Q: What does r2SCAN give for B2InN5Sc2 in R3m (1.5 GPa)?
A: The a-axis length is 2.843 Å, the c-axis lattice parameter is 49.82 Å, the density ρ is 4.235 g cm⁻³ and the avg. NN distance r_NN is 1.938 Å.

Q: What does r2SCAN give for ordered Cd0.8Hg0.2O in C2/m (under biaxial strain of +1.2% in the (001) plane)?
A: The a-axis length is 11.30 Å, the lattice constant b is 3.402 Å, the c-axis lattice parameter is 8.202 Å, the density ρ is 8.924 g cm⁻³, the avg. NN distance r_NN is 2.344 Å and the min. Hg–1NN distance is 2.377 Å.

Task: estimate the r2SCAN result for ordered Pd2In0.5Ga2.5 in Cm.
Answer: a-axis length 12.90 Å, lattice constant b 4.281 Å, c-axis lattice parameter 7.435 Å, density ρ 8.764 g cm⁻³, avg. NN distance r_NN 2.572 Å and lattice parameter β (conventional cell) 124.9 deg

Q: What does PBEsol give for ordered Na0.5Li0.5In0.5Ga0.5S2 in I-4?
A: The a-axis length is 5.964 Å, the c-axis lattice parameter is 10.47 Å, the density ρ is 3.055 g cm⁻³ and the avg. NN distance r_NN is 2.397 Å.